K₂CeSbSe₄ (P2/m) by r2SCAN+rVV10 => conduction-band effective mass 0.37 m_0
Hf₄GaC₂ (Cmcm) by r²SCAN => R at λ = 450 nm 42 %, R at λ = 550 nm 42 %, R at λ = 633 nm 43 %, R at λ = 650 nm 43 %
C18H30Ni2O24Zn (C2) by r2SCAN+U+rVV10 => average Bader volume per Zn atom 9.1 Å3, average Bader volume per Ni atom 8.8 Å3, average Bader volume per H atom 2.5 Å3, average Bader volume per C atom 7.9 Å3, average Bader volume per O atom 16.3 Å3
BaMgAl (I4/mmm) by r²SCAN => reflectance trough wavelength 700 nm, reflectivity at the dip 53 %
Ni₃Pd₃Se₈ (R3̄m) by r²SCAN => per-atom electron population of the occupied Ni(3d) states 8.7, normalized first moment of the occupied Ni 3d projected density of states about E_F -2.18 eV, per-atom electron population of the occupied Pd(4d) states 8.8, normalized first moment of the occupied Pd 4d projected density of states about E_F -3.97 eV, per-atom electron population of the occupied Se(4p) states 4.4, normalized first moment of the occupied Se 4p projected density of states about E_F -3.91 eV
LaTiPt₂Al (I4̄m2) by r²SCAN => principal EFG component V_zz at the La site 10.7 ×10²¹ V/m², asymmetry parameter of the electric field gradient at La 0.00, magnitude of the La quadrupole coupling constant 53.4 MHz, highest NQR transition frequency for La 11.4 MHz, principal EFG component V_zz at the Ti site 2.30 ×10²¹ V/m², asymmetry parameter of the electric field gradient at Ti 0.00
Sr2UNpN6 (C2/m) by r²SCAN => per-atom electron population of the occupied Np(5f) states 3.8, normalized first moment of the occupied Np 5f projected density of states about E_F -1.68 eV, per-atom electron population of the occupied N(2p) states 3.8, normalized first moment of the occupied N 2p projected density of states about E_F -2.08 eV
Ru₂AlP (P4/mmm) by r²SCAN => volume-normalized absorption cross section of a small nanosphere in water (400–700 nm) 8.2 μm²/μm³, volume-normalized absorption cross section of a small nanosphere in water (700–1350 nm) 9.4 μm²/μm³